At the DFT (PBE) level, lanthanum scandium aluminum oxide (LaScAl$_{2}$O$_{6}$) (P4/mmm) (external pressure of 20 GPa) shows an electron band mass of 0.73 m₀.